Pd4 Sc2 Sn1 Zn1 (R$\bar{3}$m) was studied in r2SCAN, where its calculated band-gap energy equals 0.00 eV.
As6 Sn2 Sr5 (Pbam) was studied in HSE06, where its calculated band-gap energy equals 0.68 eV.
Mn1 Sn4 (I4/mmm) was studied in r2SCAN, where its calculated band-gap energy equals 0.00 eV.
Cu1 Fe2 O10 P2 (P2$_1$/c) was studied in HSE06, where its calculated band-gap energy equals 0.00 eV.
P1 Pd5 Sb1 (P4/mmm) was studied in HSE06, where its calculated band-gap energy equals 0.00 eV.
Gd1 O2 Se1 Tb1 (P3m1) was studied in r2SCAN (remark: 4f levels left out), where its calculated band-gap energy equals 2.53 eV.
Se2 Te4 V3 (P3m1) was studied in HSE06, where its calculated band-gap energy equals 0.00 eV.
Within HSE06, Li3 Mn1 Se6 Zr2 (C2/m) is found to have a calculated band-gap energy of 0.00 eV.